Computed values

rev-vdW-DF2 run on unmodified ruthenium (10-10), ordered monolayer of the phosphonic acid C4H11O3P (R-PO(OH)2 → RPO3H* + ½ H2, R = butyl), 3.49 molecules/nm², 2 per cell (remark: this kind of calculation missed its lab check) finished: monolayer thickness (from the uncoated surface's top atom to the molecules', not counting H) = 7.4 Å